| crystal | symmetry | system | theory | remark | result |
|---|---|---|---|---|---|
| MoSi2 | - | step along [1-10] on the (110) surface, C11b structure, unreconstructed, one layer high, from the vicinal (1 1 -1) surface with terraces 7.8 Å wide, lowest-energy edge termination in PBEsol at midway chemical potentials, whose least coordinated atom is Si with 5 neighbours, with 1 more Si atom per period than the crystal and its terraces would have | LDA on rescaled PBEsol geometries | the same calculation in r2SCAN+rVV10 missed its lab check; not converged with the slab's thickness or the k-mesh | ledge energy per edge period with μ at the mean of its pure-element bounds 123 meV; step energy per unit length at chemical potentials midway between the pure-element limits 27.3 meV/Å; step energy per repeat unit under Mo-rich conditions (Δμ_Mo = 0 relative to elemental Mo) 559 meV; step energy per repeat unit under Si-rich conditions (Δμ_Si = 0 relative to elemental Si) -313 meV |
| amorphous InGaZnO4 of low density (5.24 g/cm³) | - | Zn atom (bonded to 4 O; 3.62 Å from the defect) at an O vacancy holding one H (charge +1; as H on metal; the missing O was bonded to 2 In and 1 Zn; nearest metals In at 2.0 Å, In at 2.1 Å, Zn at 2.2 Å, Zn at 3.1 Å and Ga at 3.2 Å) | r2SCAN meta-GGA | not checked against measurements; a learned potential made the glass; without the cell's charged background, about 0.2 eV higher per unit of positive charge; with the core hole its sign may differ | initial-state zinc 1s core-electron binding energy minus its mean value in the film without defects -0.24 eV; Zn 1s binding energy shift without final-state effects, relative to the same atom in the absence of the defect 0.15 eV |
| an O vacancy with added N near the interface of amorphous Al2O3 on amorphous InGaZn4O7 | - | 1.0 Å into the amorphous InGaZn4O7 from interface 1 | TASK | one site in one model; one charge is only metastable; the glass itself may hold the carrier; includes a wider rearrangement of the stack; the same calculation in HSE06 missed its lab check | (+1/0) charge transition level above the a-InGaZn4O7 VBM -0.33 eV |
| Σ79 (11 1 6)[11-2] symmetric tilt grain boundary in bcc W | - | - | r2SCAN + Landauer transport | this method missed its lab check | area-specific resistance 1.30 fΩ m²; mean electron reflectivity 52.3 %; Landauer conductance per unit area 0.4032 ×10¹⁵ S/m² |
| pseudomorphic Zn film on Al(111) | - | 3 atomic layers | r2SCAN+rVV10 | - | work function 4.46 eV; minimum first-layer–substrate Al distance 2.74 angstrom; magnitude of the topmost atomic layer's Hirshfeld magnetic moment per atom (spin only) 0.00 μB |
| HF-adsorbed hydroxylated hexagonal La2O3(0001) (5.0 HF nm⁻², rearranged OH termination) | - | removal of one surface atom as H2O(g), simulation cell with a 1.20 nm² cross-section parallel to the surface | rev-vdW-DF2//r2SCAN+rVV10 | not checked against measurements; a rebuilt layer, which a real surface needn't reach; an upper bound | lowest-energy removal cost among the sites examined, any ligands taken off the surface 1.25 eV |
| Mg-substituted wurtzite ZnO (16.7% cation-site substitution) | - | cell and ions relaxed to zero stress, single Zn40Mg8O48 SQS cell | DFT (PBEsol) | not checked against measurements | kt^2 8.7 % |
| initially bare Pt(111), after adsorbing 1.2 Br per nm² | - | reaction HBr(g) → Br(surface) + 1/2 H2(g), 0.80 nm² cell | rev-vdW-DF2//r2SCAN+rVV10 | r2SCAN+rVV10 missed its lab check; r2SCAN+rVV10's magnetism here may be an artefact | average ΔE of reaction over the coverage range from zero to the present coverage -1.10 eV |
| isolated system of one neutral krypton atom and one neutral bismuth atom | - | lowest-lying state found, unrestricted orbitals | scalar-relativistic Hartree-Fock | unlike r2SCAN's | net number of unpaired spins at a separation of 0.4 Å 3; net number of unpaired spins at a separation of 0.6 Å 3 |
| the gas-phase dissociative ionization e⁻ + FeCl(CO) → FeCl + CO⁺ + 2 e⁻ | - | - | PBE0-D3(BJ)//ωB97X-D3(BJ) | not checked against measurements; a ground state's spin is unsure | 0 K thermochemical limit for the reaction 15.67 eV |
| isolated system of one neutral helium atom and one neutral tungsten atom | - | CM-frame energies, classical scattering off the repulsive wall of the lowest electronic state found | scalar-relativistic CCSD(T) | not checked against measurements | transport cross-section σtr at E = 100 eV 1.72 Å²; transport cross-section σtr at E = 300 eV 0.900 Å²; transport cross-section σtr at E = 1000 eV 0.388 Å²; transport cross-section σtr at E = 3000 eV 0.156 Å² |
| Cu(110) slab, initially bare, with F surface coverage of 5.6 atoms per square nanometre | - | removal of one surface atom as CuF2(g), simulation cell with a 0.72 nm² cross-section parallel to the surface | r2SCAN+rVV10 | not checked against measurements; an upper bound | lowest-energy removal cost among the sites examined, any ligands taken off the surface 4.55 eV |
| HfO2 (polar orthorhombic, No. 29) doped with Ba and Mo on 6.25% and 6.25% of the cation sites respectively | - | zero external stress, one Hf28Ba2Mo2O64 SQS supercell, one domain, index 1 for the long axis and 3 for the polar axis, pointing along P relative to fluorite | r2SCAN+rVV10 | not checked against measurements | thin-film piezoelectric coefficient d33,f along c, substrate-clamped -6.95 pm/V |
| PtAl2 | Fm-3m | C interstitial (C_i) | r2SCAN + defect scattering theory | not checked against measurements; a host atom left its site as it relaxed | residual resistivity per atomic percent in the dilute limit 12.8 μΩ cm per at.% |
| gas-phase reaction SiMe3(NEtMe) → SiHMe3 + MeN=CHMe | - | - | transition-state theory on ωB97M-V//PBE0-D3(BJ) | not checked against measurements | log10 of the HPL rate constant k∞ in s⁻¹ at 200 °C -22.8; log10 of the HPL rate constant k∞ in s⁻¹ at 300 °C -16.5; log10 of the HPL rate constant k∞ in s⁻¹ at 400 °C -12.1 |
| bond scission of adsorbed CH3NC(CH3)NC that gives CH2NC(CH3)NC* and H* on nickel (111) | - | - | r2SCAN+rVV10//rev-vdW-DF2 | the same calculation in rev-vdW-DF2 missed its lab check | activation energy from the adsorbed reactant 0.83 eV |
| RhAl | Pm-3m | free-standing 1.05 nm thick (110) film, slab of 5 atomic layers, ordered O adlayer (8 atoms/nm²) on the top surface, 300 K, transport along [001] | RPBE on rescaled r2SCAN geometries | not checked against measurements | G_ball/W 8.27 G₀/nm; ballistic conductance per unit cross-sectional area 0.601 ×10¹⁵ S/m²; Sharvin conductance per unit area relative to the bulk value 1.25; σ/σ_bulk in the constant relaxation time approximation with τ = τ_bulk 0.860; G_bal/G_bal,clean along the same crystal direction 0.918 |
| amorphous In-Ga-Zn oxide (In:Ga:Zn = 3:2:1) | - | Ga atom (bonded to 4 O; 3.19 Å from the defect) at an O vacancy holding one H (charge +1; as H on metal; the missing O was bonded to 2 In and 1 Zn; nearest metals In at 1.9 Å, Zn at 2.3 Å, In at 2.6 Å, Ga at 2.9 Å and Ga at 3.3 Å) | HSE06 on r2SCAN geometries | such values missed their lab check; a learned potential made the glass; includes a lasting rearrangement of the glass; the sign means little, as η is near 1 | ⁷¹Ga quadrupole coupling constant (C_Q) -10.2 MHz |
| amorphous indium gallium zinc oxide with an atomic ratio of In:Ga:Zn = 2:1:1 | - | O atom (neighbours Zn at 2.05 Å (which has 4 O), In at 2.08 Å (5 O), In at 2.20 Å (5 O), In at 2.36 Å (6 O); 2.45 Å from the defect) at interstitial H (charge 0; as H on metal; nearest metals Zn at 1.7 Å, In at 2.1 Å, Zn at 2.6 Å, In at 2.8 Å and In at 3.0 Å) | LAK on r2SCAN geometries | a learned potential made the glass; the structure isn't a minimum in HSE06; this form is never the stable one in HSE06 | one-third of the trace of the ¹⁷O hyperfine tensor -39.6 MHz; ¹⁷O HFC tensor principal value of least magnitude -14.7 MHz; ¹⁷O hyperfine tensor eigenvalue of second-largest magnitude -14.9 MHz; ¹⁷O hyperfine principal value (largest in magnitude) -89.1 MHz |
| amorphous Si3N4 bearing 4.3 fluorine atoms and 4.3 NH groups per square nanometer | - | reaction Ru(tmm)(CO)3 → Ru(tmm)(CO)2* + CO (Ru(tmm)(CO)3 = tricarbonyl(trimethylenemethane)ruthenium), 1.16 nm² periodic slab, gas held at 10 Pa | transition-state theory on ωB97M-V//r2SCAN+rVV10 | r2SCAN+rVV10 missed its lab check on sticking probabilities; its edge-sharing tetrahedra may be unusually reactive; one patch of a glass that a learned potential made; the slab has a lower form; with estimated vibrations | log10 of the site-normalised net rate (s⁻¹) at 150 °C, parallel reactions not considered -17.0; log10 of the site-normalised net rate (s⁻¹) at 250 °C, parallel reactions not considered -13.7; log10 of the site-normalised net rate (s⁻¹) at 350 °C, parallel reactions not considered -11.5; log10 of the site-normalised net rate (s⁻¹) at 450 °C, parallel reactions not considered -9.8 |
| H-covered diamond(100) at 19.8 H atoms/nm², starting from the clean (2×1) symmetric-dimer surface | - | reaction 1/2 H2(g) → H(surface), simulation cell with a 1.01 nm² cross-section parallel to the surface | r2SCAN+rVV10 | this method missed its lab check on metals; a rebuilt layer, which a real surface needn't reach; r2SCAN+rVV10's magnetism here may be an artefact | average ΔE of reaction over the coverage range from zero to the present coverage -1.58 eV; average reaction energy from 15.8 per nm² to this coverage 0.11 eV |
| rutile-type TiO2 with 2 substitutional Al on the Ti sublattice and 1 vacancy on the O sublattice per 8-formula-unit cell | - | most stable configuration found, (101)-oriented film, -2% in-plane biaxial strain, P1 symmetry, axes of the ideal rutile cell, monodomain at 0 K and fixed strain | r2SCAN+rVV10 with PBEsol's Born charges and ε∞ | this method missed its lab check; r2SCAN+rVV10 missed a lab check of how strain shifts anatase's soft mode; undoped rutile TiO2 comes out much too soft | induced polarization along the film normal at E = 1 MV/cm (softer bias polarity) 5.05 μC/cm2; electrostatic energy density stored at 1 MV/cm in the dielectrically softer direction along the film normal 2.51 J/cm³ |
| the reaction Rh(EtCp)(CO)* → Rh(EtCp)* + CO* on Rh(111) | - | - | RPBE//rev-vdW-DF2 | this method puts whole depositions too far uphill | ΔE of reaction with adsorbates at infinite separation -0.15 eV |
| layered hexagonal (held flat) GaN with Y on 8.33% of the cation sites | - | stress-free, one quasi-random Ga44Y4N48 cell | r2SCAN+rVV10 | - | ECN(Ga) 3.6; mean bond length at Ga sites 1.954 angstrom; ECN(Y) 4.6; mean bond length at Y sites 2.226 angstrom; ECN(N) 3.5; mean bond length at N sites 1.963 angstrom |
| isolated system of one neutral calcium atom and one neutral selenium atom | - | lowest potential curve found, separated-atom asymptote set to zero | scalar-relativistic PBE0 | not checked against measurements | interaction energy at a separation of 0.25 Å 7491.3 eV; interaction energy at a separation of 0.3 Å 4870.6 eV; interaction energy at a separation of 0.35 Å 3354.0 eV; interaction energy at a separation of 0.4 Å 2411.8 eV; interaction energy at a separation of 0.45 Å 1727.6 eV; interaction energy at a separation of 0.5 Å 1240.4 eV |
| an isolated pair of neutral Ca and In atoms | - | lowest electronic state found, head-on collision, by centre-of-mass energy | scalar-relativistic CCSD(T) | not checked against measurements | distance of closest approach r0 at E = 1000 eV 0.600 angstrom; distance of closest approach r0 at E = 3000 eV 0.4084 angstrom |
| wurtzite AlN | P63mc | B interstitial (B_i) | DD-RSH-CAM | a lower state may be missing; this method missed its lab check | most positive stable charge state 3 e; lowest stable charge state q -3 e |
| polar Pca2₁ HfO2 containing Ca on 3.12% of cation sites together with compensating O-site vacancies on 1.56% of O sites | - | (111) thin film, in-plane biaxial strain -3%, one Hf31CaO63 quasirandom supercell, homogeneous ferroelectric switching along the Pbcm path in which O²⁻ penetrates the cation planes | r2SCAN+rVV10 | this method missed its lab check; real films switch at far lower fields | intrinsic coercive field from max. dE/dP along the path, forward switching 16.8 MV/cm; intrinsic coercive field for backward switching, from the steepest slope of the energy path 20.4 MV/cm |
| amorphous Zn2SiO4 | - | reaction Zn-O + H2O → Zn-OH + H-O of one molecule with one Zn-O bond, at one 2.07 Å bond picked as typical, with the attacked Zn bonded to 5 O, and the leaving O to 1 Si and 3 Zn at angles of 96°, 117° and 121° to the bond | r2SCAN+rVV10 | a learned potential made the glass | computed zone-center band gap of the bare supercell before adding the molecule 2.72 eV; computed Γ–Γ gap of the periodic cell at the reactant-complex geometry 2.84 eV; computed supercell band gap at Γ in the product state 2.77 eV |
| gas-phase ligand-exchange TS for TaI5 + SiH2Cl2 → TaHI4 + SiHCl2I | - | via the spin-singlet route | ωB97X-D3(BJ) | - | imaginary frequency magnitude 54 1/cm; Ta···Si separation in the additional bonding contact between the reactants 3.25 angstrom; Mayer bond order (MBO) of the additional Ta–Si bond linking the reactants 0.20; sum of Hirshfeld charges on the atoms of the first reactant 0.15 e |
| initially clean bixbyite Y2O3(111) with 6.2 O atoms per nm² each replaced by 2 Cl | - | simulation cell with a 1.94 nm² cross-section parallel to the surface | r2SCAN+rVV10 | a rebuilt layer, which a real surface needn't reach | average Bader charge on added Cl atoms coordinated to 3 Y -0.75 e; r(Cl-Y), average bond length for added Cl atoms bonded to 3 Y 2.776 angstrom |
| gaseous TaCl4(dmae)⁻ | - | doublet, anion of: tetrachloro(2-dimethylaminoethoxo)tantalum | ωB97X-D3(BJ) | - | stockholder (Hirshfeld) charge on Ta 0.45 e; least positive Hirshfeld partial charge among the chlorine atoms -0.34 e; max. Hirshfeld charge on one Cl atom -0.27 e; Hirshfeld charge on the 2-dimethylaminoethoxo ligand -0.18 e; Hirshfeld spin population ρ_spin(Ta) 0.78; minimum Cl atomic spin population (Hirshfeld) 0.01 |